Calculated properties

crystal & case & functional & remark & quadrupole coupling C_Q of ⁶⁷Zn [MHz] \\
\hline
low-density amorphous structure of InGaZnO$_4$ at 5.53 grams per cubic centimetre & Zn atom (bonded to 4 O at 1.93 to 2.01 Å), defect-free, melt-quenched sample 1 & r2SCAN with semicore states & such values missed their lab check; a learned potential made the glass & 30.0 \\